orthorhombic Ti$_{3}$BiN [Cmcm] by r2SCAN -> colour parameter L* 75, a* 1, CIELAB yellow-blue coordinate b* -1, CIELAB chroma C* 2
MgTe [Fm-3m] by r2SCAN+rVV10 -> C11 100 GPa, C12 27.5 GPa, C44 34.6 GPa